DFT results

CN6O (space group No. 62) / r²SCAN+rVV10 / me* along c 1.8 m_e / me*[010] 11 m_e / conduction-band effective mass along a 35 m_e
Pu2PoO6 (space group P-3m1) / DFT-r2SCAN / mn* parallel to the (001) plane 11 m_e / me* along c 46 m_e
Ca2SnTe3 (space group P-3m1) / r²SCAN+rVV10 / mn* parallel to the (001) plane 0.38 m_e / me* along c 0.63 m_e
GeLi2S4Zr (space group No. 10) / DFT-r2SCAN / me*[010] 0.30 m_e / electron effective mass along [101] 0.66 m_e / electron effective mass along [10−1] 6.5 m_e
Cl8H2NaNp (space group No. 2) / r²SCAN+rVV10 / electron effective mass at 8° from the normal to the ab plane 14 m_e / electron effective mass m* along a direction tilted 10° from the reciprocal axis a* 19 m_e / electron effective mass me* (8° off the b-axis) 33 m_e
MoO12P2Zr2 (space group No. 60) / DFT-r2SCAN / me* along c 1.2 m_e / me*[010] 32 m_e / conduction-band effective mass along a 46 m_e
Ca2O16Ti7 (space group No. 148) / DFT-r2SCAN / mn* parallel to the (001) plane 11 m_e / me* along c 3.8 m_e
Cs4O3Pb (space group No. 4) / r²SCAN+rVV10 / conduction-band effective mass along a 1.1 m_e / me*[010] 5.3 m_e / effective electron mass along c* 45 m_e
As2In2O7Rb2 (space group No. 164) / DFT-r2SCAN / mn* parallel to the (001) plane 0.95 m_e / me* along c 0.99 m_e
Zn2BeWN4 (space group Pmn21) / DFT-r2SCAN / me*[010] 1.3 m_e / me* along c 2.7 m_e / conduction-band effective mass along a 3.5 m_e
Mg3O4Zn (space group No. 166) / DFT-r2SCAN / mn* parallel to the (001) plane 0.36 m_e / me* along c 0.42 m_e
F7Na3Rh (space group No. 8) / DFT-r2SCAN / electron effective mass m* along a direction tilted 15° from the reciprocal axis a* 23 m_e
As2Cs2KLu (space group No. 72) / r²SCAN+rVV10 / me* along c 0.29 m_e / conduction-band effective mass along a 0.31 m_e / me*[010] 0.39 m_e
BCl18Rb4Zr6 (space group No. 12) / r²SCAN+rVV10 / me*[010] 35 m_e / electron effective mass me* at 4° to [101] 42 m_e
Br6Cl2In2Mn (space group No. 12) / r²SCAN+U+rVV10 / conduction-band effective mass along a 0.35 m_e / me*[010] 0.45 m_e / effective electron mass along c* 0.63 m_e
NbPt2ScSn2 (space group No. 31) / DFT-r2SCAN / me* along c 0.52 m_e / conduction-band effective mass along a 0.69 m_e / me*[010] 2.0 m_e
CdCsO4P (space group No. 4) / DFT-r2SCAN / me*[010] 0.49 m_e / effective mass mn* for electrons 20° away from the a axis 0.50 m_e / electron effective mass at 20° from the normal to the ab plane 0.54 m_e
C18H14N2O5 (space group No. 36) / r²SCAN+rVV10 / me*[010] 3.8 m_e / me* along c 6.7 m_e / conduction-band effective mass along a 20 m_e
TlAg2RhCl8 (space group P2/m) / r²SCAN+rVV10 / electron effective mass me* at 5° to [101] 0.46 m_e / electron effective mass me* at 8° to [10−1] 1.4 m_e / me*[010] 1.5 m_e
Ca2IrK3O6 (space group No. 12) / DFT-r2SCAN / conduction-band effective mass along a 3.3 m_e / me*[010] 31 m_e
FeO24P6Sn3 (space group No. 146) / r²SCAN+U / mn* parallel to the (001) plane 6.5 m_e / me* along c 4.6 m_e
C16H10Br2F4N6O2 (space group No. 2) / r²SCAN+rVV10 / effective mass mn* for electrons 2° away from the a axis 1.5 m_e / effective electron mass at 9° to the b* axis 6.6 m_e
BaGa4O8Sr (space group No. 162) / DFT-r2SCAN / mn* parallel to the (001) plane 0.36 m_e / me* along c 0.39 m_e
Li2Sn2S3 (space group C2/m) / DFT-r2SCAN / electron effective mass me* at 10° to [10−1] 0.21 m_e / electron effective mass at 29° from the normal to the ab plane 0.39 m_e / me*[010] 0.46 m_e